- polar orthorhombic (Pca21) Hf0.5Zr0.5O2 with In on 12.5% of the cation sites and Ta on 12.5% of the cation sites, stress-free, one quasi-random Hf12Zr12In4Ta4O64 cell: HSE06 hybrid DFT (remark: not checked against measurements) Hill-averaged bulk modulus 179 GPa, VRH shear modulus 102 GPa
- the reaction dmbd* → CH3C(CH2)C(CH2)CH2* + H* on Al-terminated RuAl(100), dmbd: 2,3-dimethylbutadiene: rev-vdW-DF2 (remark: not checked against measurements) ΔE_rxn (species adsorbed separately) 0.31 eV
- Cl transfer from adsorbed SiCl2I to the Mo/Si-terminated tetragonal MoSi2(110) surface to give SiClI* and Cl*: rev-vdW-DF2 (remark: not checked against measurements) ΔE_rxn (species adsorbed separately) 0.05 eV
- the aqueous cleavage of the Si-N bond of SiF2-NH in the ring SiF2NH(SiH2NH)2 (a cluster model of silicon nitride) by HF2⁻, 3 further explicit waters, etchant at 1 mol/L, associative path: ωB97M-V/SMD//B3LYP-D4 (remark: this method missed its lab check) relative free energy of the product complex (PC) at 25 °C, with the sum of the isolated reactants set to zero -77.1 kJ mol⁻¹
- gas-phase dissociative ionization e⁻ + SiH(OMe)3 → SiH(OMe)2 + OCH3⁺ (rearranged) + 2 e⁻: r2SCAN-D4//ωB97X-D3(BJ) (remark: not checked against measurements) reaction threshold energy from thermochemistry at 0 K 12.30 eV
- cation-anion co-doped m-Hf0.5Zr0.5O2 (P21/c), Nb on 6.25% of cation sites, N on 3.12% of anion sites, fully relaxed, single Hf15Zr15Nb2O62N2 SQS: DFT (PBEsol) tr(ε^S)/3 (static, relative) 20.1, lowest principal static dielectric constant at constant strain 16.5, middle principal static relative permittivity at fixed strain 21.1, largest principal static dielectric constant at fixed strain 22.9
- the gas-phase dissociative electron attachment e⁻ + MoCl4(OiPr) → MoCl3(OiPr) + Cl⁻: r2SCAN-D4//ωB97X-D3(BJ) (remark: not checked against measurements) reaction threshold energy from thermochemistry at 0 K -0.94 eV
- bare W(110), reaction MoOCl4 → MoOCl3* + Cl* at a full inhibitor layer of bis(dimethylamino)dimethylsilane (bound by SiMe2(NMe2)2 → SiC4H12N* + C2H6N*; 1.3 per nm²), less one molecule per cell,, 1.48 nm² cell: rev-vdW-DF2//r2SCAN+rVV10 (remark: not checked against measurements) ΔEr for forming the adsorbed products from the non-interacting reactants -6.55 eV
- gas-phase negative ion formation via e⁻ + GeOI2 → GeI2 + O⁻: PBE0-D3(BJ)//ωB97X-D3(BJ) (remark: not checked against measurements) reaction threshold energy from thermochemistry at 0 K 2.04 eV
- aluminium nitride (P63mc, No. 186), ordered alloy with Ga substituting for 1 of 6 Al atoms, wurtzite phase, neutral Al5GaN6 cell with P31m symmetry, under uniaxial tensile stress in the [0001] direction: DFT (PBEsol) true stress in tension at 15% strain 39.5 GPa, true stress in tension at 16.2% strain 39.2 GPa
- the transition state of the gas-phase reaction MoO2Br2 + SiF(OSiH3)3 → MoO2BrF + SiBr(OSiH3)3, singlet path; second reactant: a molecular model of a fluoride; surface modeled: silica: ωB97X-D3(BJ) forming Si–Br bond length 2.46 angstrom, Mayer bond order of the incipient Si···Br bond 0.60
- dissociative ionization of gas-phase PS2 by electron impact to give PS⁺ + S + 2e⁻: B2GP-PLYP-D3(BJ)//ωB97X-D3(BJ) (remark: not checked against measurements) reaction threshold energy from thermochemistry at 0 K 11.04 eV
- bare Cu(111) surface, reaction C2H3O2* → CH3* + CO2 at a full inhibitor layer of acetic acid (bound by AcOH → C2H3O2* + ½ H2; 6.7 per nm²), cell footprint 1.48 nm²: RPBE//r2SCAN+rVV10 (remark: r2SCAN+rVV10 missed its lab check on layers' densities and losses; a surface atom is also pulled from its site) activation energy Ea 2.28 eV
- parallel bilayer MoSe2 on the sliding pathway with initial state AbA BcB and final state AbA CaC, vertical pressure Pz = 1 GPa, site labels in bottom-up order, uppercase anions: DFT-LDA (remark: not checked against measurements) monolayer 2D elastic constant C11 124.4 N/m, monolayer 2D elastic constant C12 26.0 N/m
- clean (100) surface of TiN, reaction Mo(PhEt)2 → C16H19Mo* + H* (by C-H scission, on the surface's metal atoms; Mo(PhEt)2 = bis(ethylbenzene)molybdenum), cell footprint 1.16 nm²: optB88-vdW//r2SCAN+rVV10 (remark: r2SCAN+rVV10 missed its lab check on barriers; crowded by its periodic images) reaction barrier from the adsorbed state 1.21 eV
- polar orthorhombic (Pca21) HfO2 with Y on 3.12% of the cation sites and Nb on 3.12% of the cation sites, stress-free, one quasi-random Hf30YNbO64 cell, lowest unconstrained path found for polarization reversal in 32 formula units: HSE06 on r2SCAN+rVV10 geometries calculated energy gap (at the transition state) 4.7 eV
- alpha-aluminium oxide (R-3c, No. 167), vacancy–silicon defect pair (VO–SiAl), charge -2, spin 1/2, about C1 symmetry, nucleus: O with 4 Al at 1.87 to 1.94 Å, 3.36 Å from the atom with the most spin: r2SCAN on HSE06 geometries (remark: the sign means little, as η is near 1) quadrupolar coupling constant χ of oxygen-17 2.19 MHz
- an isolated pair of neutral S and Re atoms, lowest electronic state found, head-on collision, by centre-of-mass energy: scalar-relativistic MP2 (remark: not checked against measurements) minimum approach distance at an energy of 300 eV 0.818 angstrom, minimum approach distance at an energy of 1000 eV 0.583 angstrom, minimum approach distance at an energy of 3000 eV 0.4121 angstrom
- pair of neutral Ni and Lu atoms in vacuum, lowest electronic state found, unrestricted calculation: scalar-relativistic MP2 (remark: unlike r2SCAN's) number of excess majority-spin electrons at a distance of 0.8 Å 1
- glassy InGaZnO4, In atom (bonded to 5 O at 2.06 to 2.22 Å), pristine structure from quench run 2: HSE06 on r2SCAN geometries (remark: such values missed their lab check, which had only other elements; a learned potential made the glass) ¹¹⁵In quadrupolar coupling constant C_Q -173 MHz
- gaseous iPrCp, name: isopropylcyclopentadienyl radical: binary-encounter-Bethe (BEB) theory on Hartree-Fock orbitals with an ωB97M-V threshold (remark: its ionization threshold is unsure) peak value of the total electron ionisation cross-section Q_ion 18.4 Å²
- amorphous In-Zn oxide (In:Zn = 5:1), O atom (bonded to 4 In; 3.11 Å from the defect) at an O vacancy holding one H (charge +1; as H on metal; the missing O was bonded to 4 In; nearest metals In at 2.0 Å, In at 2.2 Å, In at 2.8 Å, In at 3.0 Å and In at 3.6 Å): HSE06 on r2SCAN geometries (remark: such values missed their lab check; a learned potential made the glass) ¹⁷O QCC (C_Q) 2.48 MHz
- wurtzite Ga0.75Sc0.25N containing 2.08 at.% lanthanum relative to total cations, fully relaxed, single Ga35Sc12LaN48 SQS: DFT-LDA (remark: not checked against measurements) a-axis lattice parameter 3.254 angstrom, c 5.167 angstrom
- surface reaction Al(CH3CH(CH2)CH3)2(Me-amd)(ads) → Al(CH3CH(CH2)CH3)2(ads) + Me-amd(ads) on RhAl(110) with Al/Rh termination, Me-amd: N,N'-dimethylacetamidinate: r2SCAN+rVV10//rev-vdW-DF2 (remark: the same calculation in rev-vdW-DF2 missed its lab check) intrinsic activation energy of the surface step, from the adsorbed reactant 0.21 eV, apparent activation energy relative to the gas-phase reactant -2.14 eV